| compound | case | theory | remark | result |
|---|---|---|---|---|
| amorphous mixed oxide of indium, gallium and zinc in the atomic proportions 1:4:1 | Ga atom (bonded to 6 O; 2.85 Å from the defect) at interstitial H (charge +1; as a hydroxyl; nearest metals Zn at 2.5 Å, Ga at 2.6 Å, In at 2.6 Å, Ga at 2.8 Å and Ga at 2.8 Å) | LAK on r2SCAN geometries | such values missed their lab check; a learned potential made the glass; includes a lasting rearrangement of the glass | ⁷¹Ga quadrupole coupling constant (C_Q) 16.6 MHz |
| a-GaZnO (Ga:Zn = 2:1) | Ga atom (bonded to 4 O; 2.83 Å from the defect) at an O vacancy (charge +2; the missing O was bonded to 2 Ga and 1 Zn; nearest metals Zn at 1.9 Å, Ga at 2.5 Å, Ga at 2.8 Å, Ga at 2.8 Å and Ga at 3.2 Å) | DFT-r2SCAN | such values missed their lab check; a learned potential made the glass | ⁷¹Ga quadrupole coupling constant (C_Q) -11.7 MHz; EFG asymmetry parameter η 0.62 |
| a-InGaO (In:Ga = 1:5) | Ga atom (bonded to 4 O; to 5 O without the defect; 3.95 Å from the defect) at an O vacancy holding one H (charge +1; as H on metal; the missing O was bonded to 1 In and 2 Ga; nearest metals Ga at 1.7 Å, Ga at 1.8 Å, In at 2.6 Å, Ga at 3.3 Å and In at 3.7 Å) | LAK on r2SCAN geometries | such values missed their lab check; a learned potential made the glass | ⁷¹Ga quadrupole coupling constant (C_Q) -18.4 MHz |
| a-GaZnO (Ga:Zn = 5:1) | Ga atom (bonded to 5 O; 3.41 Å from the defect) at an O vacancy (charge 0; the missing O was bonded to 3 Ga; nearest metals Ga at 1.5 Å, Ga at 1.6 Å, Ga at 2.3 Å, Ga at 3.4 Å and Ga at 3.4 Å) | LAK on r2SCAN geometries | such values missed their lab check; a learned potential made the glass | ⁷¹Ga quadrupole coupling constant (C_Q) 4.3 MHz |